Simulation summary

compound & case & method & remark & result \\
\hline
gas-phase reaction Si3H8 + HF → SiH2(SiH3)F + SiH4 & - & ωB97M(2)//PBE0-D3(BJ) & not checked against measurements; the barrier from the reactants' complex may be much higher & HTS − ΣH(separated reactants) at 298 K, one step 151.7 kJ/mol \\
gas-phase oxygen transfer MoO2(acac)2 + CO → MoO(acac)2 + CO2 & acac: acetylacetonate & ωB97M-V//ωB97X-D3(BJ) & this method missed its lab check on activation energies; spin-contaminated & Δ‡H at 298 K (singlet PES, referenced to separated reactants) 131.6 kJ/mol \\